DFT results

Q: What does PBEsol + Boltzmann transport with a constant mean free path give for gamma-MgAgSb (r2SCAN lattice parameters and atomic positions) (remark: the same calculation in r2SCAN missed its lab check; without dispersion, so weakly bound layers or chains may lie too far apart; the mean Hall coefficient's sign depends on the scattering that is assumed)?
A: The weak-field ordinary Hall coefficient at 295 K is 0.772 ×10⁻¹⁰ m³/C.

Q: What does r²SCAN + spin-orbit coupling + Boltzmann transport with a constant relaxation time give for monoclinic Cu₅Sn₂Te₇ (space group C2, #5) (r2SCAN-relaxed structure, b < c < a) (remark: the same calculation in r2SCAN missed its lab check on Hall coefficients for a constant mean free path; without dispersion, so weakly bound layers or chains may lie too far apart)?
A: The orientation-averaged normal Hall coefficient at 295 K (low field, negative for n-type conduction) is 8.58 ×10⁻¹⁰ m³/C.

Q: What does LAK + Boltzmann transport with a constant relaxation time give for tetragonal MgPd₅P (space group P4/mmm, #123) (r2SCAN lattice parameters and atomic positions) (remark: the same calculation in r2SCAN missed its lab check on Hall coefficients for a constant mean free path; the mean Hall coefficient's sign depends on the scattering that is assumed)?
A: The ordinary low-field Hall coefficient RH for B ∥ a at 295 K (negative for electrons) is 1.13 ×10⁻¹⁰ m³/C, the ordinary part of the weak-field Hall coefficient at 295 K for H//c (RH < 0 if electron-like) is -1.84 ×10⁻¹⁰ m³/C and the orientation-averaged normal Hall coefficient at 295 K (low field, negative for n-type conduction) is 0.138 ×10⁻¹⁰ m³/C.

Task: estimate the r²SCAN + spin-orbit coupling + Boltzmann transport with a constant relaxation time result for Ca5Pt3 (space group I4/mcm) (r2SCAN structure) (remark: the same calculation in r2SCAN missed its lab check on Hall coefficients for a constant mean free path).
Answer: ordinary low-field Hall coefficient RH for B ∥ a at 295 K (negative for electrons) 5.31 ×10⁻¹⁰ m³/C, ordinary part of the weak-field Hall coefficient at 295 K for H//c (RH < 0 if electron-like) 10.7 ×10⁻¹⁰ m³/C and orientation-averaged normal Hall coefficient at 295 K (low field, negative for n-type conduction) 7.12 ×10⁻¹⁰ m³/C